Computed values

| Formula | Case | Theory | Remark | Binding energy (positive if bound) relative to interstitial H 5.1 Å into the amorphous SiO2 (Fermi level at mid-gap of monolayer MoS2) [eV] | Binding energy (positive if bound) relative to interstitial H 5.1 Å into the amorphous SiO2 (Fermi level at the CBM of monolayer MoS2) [eV] |
|---|---|---|---|---|---|
| O dangling bond (backed by one Si) with added H near the interface of amorphous SiO2 on monolayer MoS2 | 0.7 Å into the amorphous SiO2 from interface 2 | HSE06+D3(BJ) | one site in one model; includes a wider rearrangement of the stack; a lower structure may be missing; this method missed its lab check | 3.36 | 2.91 |